DFT results

Compound, Symmetry, Case, Functional, Remark, Mean outward displacement of first-shell atoms from the defect site [Å], Largest displacement magnitude among host-lattice atoms [Å]
Ir3Ni5Si8, Cm, "neutral Si vacancy (site 5 of 6), 32-atom cell", DFT (r2SCAN), -, -0.001, 0.220
PbPdO2, Imma, "neutral Pb-on-Pd antisite, 32-atom cell", DFT (r2SCAN), -, 0.340, 0.380
Pd2NiTe6, P-31m, "V_{Te} (q = 0) defect, 27 atoms per supercell", DFT (r2SCAN), -, 0.131, 0.268
TiNbCAs, P63mc, "neutral Nb vacancy, 32-atom cell", DFT (r2SCAN), -, 0.084, 0.096
NbMoAlC, P6_3mc, "V_{Al} (q = 0) defect, 32 atoms per supercell", DFT (r2SCAN), -, -0.006, 0.071
UFe8Al4, "C2/m, no. 12", "neutral antisite uranium on the iron sublattice (site 2 of 2), supercell of 26 atoms", DFT (PBEsol), doubtful, 0.016, 0.482
Ti6Al7, R-3m, "V_{Ti} (q = 0) defect (16-fold site), 52 atoms per supercell", DFT (r2SCAN), -, 0.021, 0.117
YSc2In3N6, Cm, "V_{Sc} (q = 0) defect (site 1 of 2), 24 atoms per supercell", DFT (r2SCAN), -, 0.168, 0.215
ordered W0.25Mo0.75SSe0.5Te0.5, P3m1, "Se_{S} (q = 0) defect (site 1 of 4), 36 atoms per supercell", r²SCAN+D3(BJ), -, 0.044, 0.048
FeCo4Ga3, R-3m, "V_{Ga} (q = 0) defect (8-fold site), 32 atoms per supercell", DFT (PBEsol), -, 0.007, 0.066
Sn3GeSi2, I-4m2, "V_{Ge} (q = 0) defect, 30 atoms per supercell", DFT (r2SCAN), -, -0.323, 0.355
ordered ZrPtGa0.5Al0.5, P-6m2, "Ga_{Zr} (q = 0) defect, 36 atoms per supercell", DFT (r2SCAN), -, -0.055, 0.239
In6P2As3Sb, P2/m, "Sb_{P} (q = 0) defect, 24 atoms per supercell", DFT (r2SCAN), -, 0.182, 0.217
Fe3Co4NiB4, Cmm2, "Ni_{Co} (q = 0) defect (next to 4 B, 3 Co, 5 Fe and 3 Ni), 36 atoms per supercell", DFT (r2SCAN), -, 0.003, 0.014
InAlNSb, P3m1, "Al_{In} (q = 0) defect, 36 atoms per supercell", DFT (r2SCAN), -, -0.316, 0.321
Sr2CaPbS4, P2/m, "neutral Ca-on-Sr antisite (site 1 of 2), 32-atom cell", hybrid DFT (HSE06), -, -0.070, 0.078
ScGa3Al2N6, P-4m2, "neutral Ga vacancy (site 1 of 2), 48-atom cell", hybrid DFT (HSE06), "doubtful: the cell, or its vacuum, may be too small for this result", 0.527, 0.880
KAg3CdC6N6, P312, "neutral C vacancy, 34-atom cell", hybrid DFT (HSE06), -, -0.284, 0.914
Ti6ZnSn, Pm-3, "V_{Sn} (q = 0) defect, 32 atoms per supercell", DFT (r2SCAN), -, -0.037, 0.038
CsCrTe2, R-3m, "V_{Te} (q = 0) defect, 28 atoms per supercell", DFT (r2SCAN), -, 0.212, 0.212
Au2InGa2, P6_3/mmc, "V_{In} (q = 0) defect, 30 atoms per supercell", DFT (r2SCAN), -, -0.023, 0.072
Zr4IrGa, I422, "neutral Ga vacancy, 24-atom cell", DFT (r2SCAN), -, -0.041, 0.091
Nb3Te2, I4/mmm, "Nb_{Te} (q = 0) defect, 25 atoms per supercell", r²SCAN+D3(BJ), -, 0.019, 0.230
ordered Ga0.6Al0.4P0.2As0.8, P1, "V_{Al} (q = 0) defect (next to 4 As), 30 atoms per supercell", DFT (r2SCAN), -, -0.163, 0.236
ScNiNO, Pmmm, "neutral O vacancy, 32-atom cell", DFT (r2SCAN), -, -0.023, 0.077
Ag7Cu, P-1, "Cu_{Ag} (q = 0) defect (site 1 of 4), 24 atoms per supercell", DFT (r2SCAN), -, -0.046, 0.066
CeRuSiH, P4/nmm, "V_{Ce} (q = 0) defect, 32 atoms per supercell", DFT (PBEsol), -, 0.224, 0.227
NbPtPd4, Cmmm, "V_{Nb} (q = 0) defect, 36 atoms per supercell", DFT (r2SCAN), -, 0.001, 0.084
Ti5In3, P6_3/mcm, "V_{Ti} (q = 0) defect (8-fold site), 32 atoms per supercell", DFT (r2SCAN), -, -0.114, 0.201
Nb5B2As, Fmmm, "V_{Nb} (q = 0) defect (3-fold site), 32 atoms per supercell", DFT (r2SCAN), -, 0.051, 0.120
CdZn2S2Te, P3m1, "V_{S} (q = 0) defect (next to 1 Cd and 3 Zn), 24 atoms per supercell", DFT (r2SCAN), -, -0.013, 0.791
Co4B6O13, I-43m, "V_{B} (q = 0) defect, 46 atoms per supercell", DFT (r2SCAN), not the ground state, 0.203, 0.218